{"compound": "YScV2Si4S4", "space_group": "I4mm", "method": "PBE", "remark": "doubtful: it includes the strain energy of another functional's geometry", "energy of mixing from ScVSi2S2 and YVSi2S2 in the P4mm structure [meV/atom]": 11.22}